formula  system  method  remark  result
OH-terminated amorphous Al₂O₃ (7.2 OH nm⁻²)  tetrakis(dimethylamido)hafnium adsorbed on a full inhibitor layer of butylphosphonic acid (bound by BuPO3H2 + OH* → PC4H10O3* + H2O; 5.4 per nm²), 10 Pa gas pressure, 1.11 nm² cell  transition-state theory on rev-vdW-DF2//r2SCAN+rVV10  not checked against measurements; one patch of a glass that a learned potential made; the reference layer relaxed to a lower form; the slab has a lower form; with estimated vibrations  log10 θeq of the intact molecule at 250 °C, neglecting reactions -10.4
OH-terminated amorphous SiO₂ (4.1 OH nm⁻²)  Mo(CO)6 adsorbed on a full inhibitor layer of butylphosphonic acid (bound by BuPO3H2 + OH* → PC4H10O3* + H2O; 3.4 per nm²), 10 Pa gas pressure, 1.45 nm² cell  transition-state theory on optB88-vdW//r2SCAN+rVV10  not checked against measurements; one patch of a glass that a learned potential made; the slab has a lower form; with estimated vibrations  log10 θeq of the intact molecule at 250 °C, neglecting reactions -4.6
OH-terminated amorphous HfO₂ (6.7 OH nm⁻²)  benzotriazole adsorbed, 10 Pa gas pressure, 1.19 nm² cell  transition-state theory on optB88-vdW//r2SCAN+rVV10  not checked against measurements; one patch of a glass that a learned potential made  log10 θeq of the intact molecule at 250 °C, neglecting reactions -0.2
monoclinic ZrO₂(1̄11), hydroxylated (4.5 bridging OH per nm²)  bis(ethylcyclopentadienyl)ruthenium adsorbed on a full inhibitor layer of butanethiol (bound by BuSH + OH* → C4H9S* + H2O; 3.0 per nm²), 10 Pa gas pressure, 1.33 nm² cell  transition-state theory on rev-vdW-DF2//r2SCAN+rVV10  not checked against measurements; with estimated vibrations  log10 θeq of the intact molecule at 250 °C, neglecting reactions -8.0
OH- and NH-terminated β-Si₃N₄(0001) (6.0 OH/nm², 6.0 NH/nm²)  aniline adsorbed, 10 Pa gas pressure, 1.50 nm² cell  transition-state theory on r2SCAN+rVV10  not checked against measurements; the slab has a lower form  log10 θeq of the intact molecule at 250 °C, neglecting reactions -6.3
bare TiN(100) slab  (1-ethyl-1,4-cyclohexadiene)(ethylbenzene)ruthenium adsorbed on a full inhibitor layer of aniline (bound by aniline → C6H6N* + ½ H2; 4.5 per nm²), 10 Pa gas pressure, 1.78 nm² cell  transition-state theory on r2SCAN+rVV10  not checked against measurements; its electronic state is in doubt; with estimated vibrations  log10 θeq of the intact molecule at 250 °C, neglecting reactions -10.3
OH-terminated amorphous TiO₂ (4.1 OH nm⁻²)  bis(ethylbenzene)molybdenum adsorbed, 10 Pa gas pressure, 1.46 nm² cell  transition-state theory on rev-vdW-DF2//r2SCAN+rVV10  not checked against measurements; an electron probably moves on adsorption; one patch of a glass that a learned potential made; the adsorbed molecule is an ion  log10 θeq of the intact molecule at 250 °C, neglecting reactions -2.0
bare W(110)  pentakis(dimethylamido)tantalum adsorbed, 1.13 nm² cell, gas at 10 Pa  transition-state theory on r2SCAN+rVV10  the adsorbed molecule has a nearly broken bond  log10 θeq of the intact molecule at 250 °C, neglecting reactions 0.0
bare Ru(0001)  HfCl4 adsorbed on a full inhibitor layer of (dimethylamino)trimethylsilane (bound by SiMe3(NMe2) → SiC5H14N* + ½ H2; 1.9 per nm²), 1.57 nm² cell, gas at 10 Pa  transition-state theory on r2SCAN+rVV10  not checked against measurements; it binds more strongly between the inhibitors; rates may be too high at low temperature; with estimated vibrations  log10 θeq of the intact molecule at 250 °C, neglecting reactions -9.2
bare Cu(111) slab  bis(cyclopentadienyl)cobalt adsorbed, 10 Pa gas pressure, 0.88 nm² cell  transition-state theory on optB88-vdW//r2SCAN+rVV10  not checked against measurements  log10 θeq of the intact molecule at 250 °C, neglecting reactions -3.0
H-capped silicon (100)-(2×1) surface, one H on each atom of the dimers  butanethiol adsorbed, 10 Pa gas pressure, 1.18 nm² cell  transition-state theory on r2SCAN+rVV10  not checked against measurements  log10 θeq of the intact molecule at 250 °C, neglecting reactions -9.8
H-capped germanium (100)-(2×1) surface, one H on each atom of the dimers  SiH2Cl2 adsorbed, 10 Pa gas pressure, 1.28 nm² cell  transition-state theory on r2SCAN+rVV10  not checked against measurements  log10 θeq of the intact molecule at 250 °C, neglecting reactions -9.5
bare Mo(110) slab  MoO2Cl2 adsorbed on a full inhibitor layer of ethanol (bound by EtOH → C2H5O* + ½ H2; 5.9 per nm²), 10 Pa gas pressure, 1.54 nm² cell  transition-state theory on optB88-vdW//r2SCAN+rVV10  not checked against measurements; it binds more strongly between the inhibitors; the adsorbed precursor is ionized, so this holds only at about one per cell; with estimated vibrations  log10 θeq of the intact molecule at 400 °C, neglecting reactions -4.1
bare Co(0001)  H2 adsorbed, 0.84 nm² cell, gas at 10 Pa  transition-state theory on r2SCAN+rVV10  -  log10 θeq of the intact molecule at 250 °C, neglecting reactions -6.2
Cu2O(100) with 5.6 bridging OH per nm² (a model of copper's native oxide)  trichloro(cyclopentadienyl)hafnium adsorbed, 1.43 nm² cell, gas at 10 Pa  transition-state theory on r2SCAN+rVV10  not checked against measurements; includes a rearrangement of the surface  log10 θeq of the intact molecule at 250 °C, neglecting reactions -1.0
amorphous WO₃, OH coverage 4.1 nm⁻² (native WOx model)  tricarbonyl(trimethylenemethane)ruthenium adsorbed, 10 Pa gas pressure, 1.46 nm² cell  transition-state theory on r2SCAN+rVV10  not checked against measurements; one patch of a glass that a learned potential made  log10 θeq of the intact molecule at 250 °C, neglecting reactions -7.1